DFT results

RPA on RPBE's orbitals, for r2SCAN's lowest face run on Li₂PtAl (space group F-43m) finished: surface energy by the RPA = 0.95 J/m²
r2SCAN+rVV10 run on BiInHf2Ti4O16 (space group P2/c), (010) surface finished: semilocal ionisation energy = 8.00 eV, semilocal electron affinity = 6.04 eV
DFT-r2SCAN run on CaTe₂O₇ (space group Imma), point defect Cuᵢ (remark: may include the filling of a band) finished: binding energy of one added Cu atom = -0.09 eV
DFT-r2SCAN run on Y2OsIr3 (space group R-3m) finished: energy of formation = -0.72 eV per atom
DFT-r2SCAN run on perovskite NdCuO₃ (space group Pnma) (remark: 4f levels left out) finished: calculated band gap = 0.64 eV
r2SCAN+rVV10 run on Ra₂PO₂N₂H(001) (space group P2₁2₁2₁) finished: semilocal electron affinity = -1.07 eV, semilocal ionisation energy = 2.76 eV
DFT-r2SCAN run on Li2Be7Nb2O11 (space group P3m1) finished: energy of formation = -2.79 eV per atom
DFT-HSE06 run on Zr₂₄Sn₇RuO₆₄ (space group P-43m) finished: calculated band gap = 3.67 eV